Simulation summary

Formula  Space group  System  Theory  Average outward breathing displacement of the defect's nearest neighbours [angstrom]  Maximum atomic displacement in the host lattice [angstrom]
In2Ga2SSe3  R3m  neutral point defect V_{Ga} (next to 1 In and 3 S), simulation box of 32 atoms  PBE+D3(BJ)  -0.489  1.218